{"formula": "clean TiC(100) vs. a-HfO2 with 6.7 OH/nm²", "case": "initial uptake of tetrakis(dimethylamido)hafnium with no inhibitor, precursor partial pressure 10 Pa", "xc": "transition-state theory on rev-vdW-DF2//r2SCAN+rVV10 (no better than guessing on published processes)", "remark": "this method missed its lab check on sticking probabilities; first steps on ideal surfaces, not a film's selectivity; one patch of a glass that a learned potential made; the limits are for a further step that takes 1 s or no time; this approach missed its lab check on selectivity; uptake on TiC(100) may be too high", "lower limit of log10 of the uptake rate on TiC(100) over that on HfO2 (250 °C)": -5.4, "lower limit of log10 of the uptake rate on TiC(100) over that on HfO2 (350 °C)": -8.2, "upper limit of log10 of the uptake rate on TiC(100) over that on HfO2 (250 °C)": 0.0, "upper limit of log10 of the uptake rate on TiC(100) over that on HfO2 (350 °C)": 0.1}